- Mn(CO)5Br in the solid state, 4 formula units per primitive unit cell of the Pnma molecular crystal: rev-vdW-DF2 (remark: this method missed its lab check on differences between like compounds; this functional's sublimation energies depend on the pseudopotentials) static sublimation energy (no vibrations) 78.6 kJ/mol, sublimation enthalpy at 298 K 73.9 kJ/mol, energy to separate the crystal into unrelaxed molecules 80.7 kJ/mol, energy change of a free molecule on relaxing from its shape in the crystal -2.1 kJ/mol
- isolated H⁰–Pb⁰ atom pair, lowest electronic state found, relative to the separated-atom limit: scalar-relativistic PBE0 (remark: not checked against measurements) interaction energy (0.3 Å apart) 557.7 eV, interaction energy (0.35 Å apart) 387.1 eV, interaction energy (0.4 Å apart) 275.3 eV